First-principles data

r2SCAN run on hexagonal HfBe₅ (P6/mmm), at the r2SCAN equilibrium geometry finished: ballistic conductance per area (across the (0001) plane) = 0.358 ×10¹⁵ S/m², ballistic conductance per area (across the (10-10) plane) = 0.428 ×10¹⁵ S/m², ballistic conductance per area (across the (11-20) plane) = 0.425 ×10¹⁵ S/m², ballistic conductance per area (across the (10-11) plane) = 0.404 ×10¹⁵ S/m²
LAK run on orthorhombic CaNiGa₂ (Cmcm), r2SCAN-optimized geometry with lattice parameters a < c < b finished: ballistic conductance per area (across the (111) plane) = 0.615 ×10¹⁵ S/m²
RPBE run on L21 Cu₂ZrAl (remark: not checked against measurements) finished: ballistic conductance per area (across the (001) plane) = 0.554 ×10¹⁵ S/m², ballistic conductance per area (across the (110) plane) = 0.590 ×10¹⁵ S/m², ballistic conductance per area (across the (111) plane) = 0.625 ×10¹⁵ S/m², ballistic conductance per area (mean over all planes) = 0.593 ×10¹⁵ S/m²
PBEsol run on V3B4 (Immm) (remark: not checked against measurements) finished: ballistic conductance per area (across the (111) plane) = 0.833 ×10¹⁵ S/m², ballistic conductance per area (mean over all planes) = 0.832 ×10¹⁵ S/m²
r2SCAN run on hexagonal NiPdSi (P-62m), at the r2SCAN equilibrium geometry finished: ballistic conductance per area (across the (0001) plane) = 0.448 ×10¹⁵ S/m², ballistic conductance per area (across the (10-10) plane) = 0.359 ×10¹⁵ S/m², ballistic conductance per area (across the (11-20) plane) = 0.366 ×10¹⁵ S/m², ballistic conductance per area (across the (10-11) plane) = 0.416 ×10¹⁵ S/m²
PBEsol run on Mg2Ir5BeB2 (P4/mbm), r2SCAN structure finished: ballistic conductance per area (across the (001) plane) = 0.939 ×10¹⁵ S/m², ballistic conductance per area (across the (100) plane) = 0.420 ×10¹⁵ S/m², ballistic conductance per area (across the (110) plane) = 0.399 ×10¹⁵ S/m², ballistic conductance per area (across the (101) plane) = 0.904 ×10¹⁵ S/m², ballistic conductance per area (across the (111) plane) = 0.876 ×10¹⁵ S/m²
HSE06 run on bct In, at the r2SCAN equilibrium geometry finished: ballistic conductance per area (across the (001) plane) = 1.08 ×10¹⁵ S/m², ballistic conductance per area (across the (100) plane) = 0.975 ×10¹⁵ S/m², ballistic conductance per area (across the (110) plane) = 1.04 ×10¹⁵ S/m², ballistic conductance per area (across the (101) plane) = 1.02 ×10¹⁵ S/m², ballistic conductance per area (across the (111) plane) = 1.03 ×10¹⁵ S/m²
r2SCAN run on hexagonal KNi₂In₉ (P6/mmm), at the r2SCAN equilibrium geometry finished: ballistic conductance per area (across the (0001) plane) = 0.378 ×10¹⁵ S/m², ballistic conductance per area (across the (10-10) plane) = 0.283 ×10¹⁵ S/m², ballistic conductance per area (across the (11-20) plane) = 0.281 ×10¹⁵ S/m², ballistic conductance per area (across the (10-11) plane) = 0.367 ×10¹⁵ S/m²
HSE06 run on delta-Pd2Al3 (P-3m1) (remark: not checked against measurements) finished: ballistic conductance per area (across the (0001) plane) = 0.442 ×10¹⁵ S/m², ballistic conductance per area (across the (10-10) plane) = 0.559 ×10¹⁵ S/m², ballistic conductance per area (across the (11-20) plane) = 0.549 ×10¹⁵ S/m², ballistic conductance per area (across the (10-11) plane) = 0.532 ×10¹⁵ S/m², ballistic conductance per area (mean over all planes) = 0.523 ×10¹⁵ S/m²
LAK run on Heusler LiPd2Ge (Fm-3m), r2SCAN structure (remark: the lattice has imaginary phonons at 295 K in one or more functionals) finished: ballistic conductance per area (across the (001) plane) = 0.964 ×10¹⁵ S/m², ballistic conductance per area (across the (110) plane) = 0.953 ×10¹⁵ S/m², ballistic conductance per area (across the (111) plane) = 0.965 ×10¹⁵ S/m²
PBEsol run on tetragonal ScAu₄ (I4/m), at the r2SCAN equilibrium geometry finished: ballistic conductance per area (across the (001) plane) = 0.416 ×10¹⁵ S/m², ballistic conductance per area (across the (100) plane) = 0.428 ×10¹⁵ S/m², ballistic conductance per area (across the (110) plane) = 0.439 ×10¹⁵ S/m², ballistic conductance per area (across the (101) plane) = 0.443 ×10¹⁵ S/m², ballistic conductance per area (across the (111) plane) = 0.452 ×10¹⁵ S/m²
PBEsol run on tetragonal LaRu₄B₄ (P4₂/n), at the r2SCAN equilibrium geometry finished: ballistic conductance per area (across the (001) plane) = 0.478 ×10¹⁵ S/m², ballistic conductance per area (across the (100) plane) = 0.367 ×10¹⁵ S/m², ballistic conductance per area (across the (110) plane) = 0.376 ×10¹⁵ S/m², ballistic conductance per area (across the (101) plane) = 0.458 ×10¹⁵ S/m², ballistic conductance per area (across the (111) plane) = 0.442 ×10¹⁵ S/m²
HSE06 run on cubic LiIrAl₂ (Fm-3m) (remark: not checked against measurements) finished: ballistic conductance per area (across the (001) plane) = 0.893 ×10¹⁵ S/m², ballistic conductance per area (across the (110) plane) = 0.883 ×10¹⁵ S/m², ballistic conductance per area (across the (111) plane) = 0.876 ×10¹⁵ S/m², ballistic conductance per area (mean over all planes) = 0.887 ×10¹⁵ S/m²
PBEsol run on orthorhombic SrNi₂P₄ (Fddd), r2SCAN-relaxed structure, a < b < c finished: ballistic conductance per area (across the (001) plane) = 0.271 ×10¹⁵ S/m², ballistic conductance per area (across the (100) plane) = 0.290 ×10¹⁵ S/m², ballistic conductance per area (across the (010) plane) = 0.387 ×10¹⁵ S/m², ballistic conductance per area (across the (110) plane) = 0.318 ×10¹⁵ S/m², ballistic conductance per area (across the (101) plane) = 0.290 ×10¹⁵ S/m², ballistic conductance per area (across the (011) plane) = 0.368 ×10¹⁵ S/m²
LAK run on tetragonal YRu₂Si₂ (I4/mmm) (remark: not checked against measurements) finished: ballistic conductance per area (across the (001) plane) = 0.675 ×10¹⁵ S/m², ballistic conductance per area (across the (100) plane) = 0.524 ×10¹⁵ S/m², ballistic conductance per area (across the (110) plane) = 0.497 ×10¹⁵ S/m², ballistic conductance per area (across the (101) plane) = 0.554 ×10¹⁵ S/m², ballistic conductance per area (across the (111) plane) = 0.502 ×10¹⁵ S/m², ballistic conductance per area (mean over all planes) = 0.571 ×10¹⁵ S/m²
r2SCAN run on Pb2BiAuTe2S3 (Pmmn), r2SCAN structure, axes a < c < b (remark: without dispersion, so weakly bound layers or chains may lie too far apart) finished: ballistic conductance per area (across the (111) plane) = 0.104 ×10¹⁵ S/m²